{"compound": "the reaction HCl* → Cl* + H* on Al-terminated θ-CuAl2(001) precovered with 5.5 Cl per nm²", "system": "1.46 nm² cell", "method": "rev-vdW-DF2", "remark": "this method missed its lab check on clean surfaces' barriers; the clean surface's value is doubtful", "change in transition-state energy from the clean surface, with both energies relative to the gas [eV]": 0.17}